We ran DFT-PBEsol on ordered Cd0.1Zn0.9 in Amm2, No. 38 (at a pressure of 7.5 GPa) and found that its mean atomic volume is 14 Å3/atom.